| crystal | case | theory | remark | integrated spin density in charge state 0 [μB] | distance from the F atom to its nearest bonded neighbor, Si, in the 0 charge state [Å] | Q(F) from IAO analysis, charge state 0 [e] | maximum Hirshfeld spin moment on a single atom (Si), charge state 0 [μB] |
|---|---|---|---|---|---|---|---|
| an O vacancy with added F near the interface of SiO2 on the polar faces of 4H-SiC | 0.9 Å into the amorphous SiO2 from interface 1, the Si face, (0001), of 4H-SiC against SiO2 | HSE06 | one site in one model | 1 | 1.597 | -0.52 | 0.28 |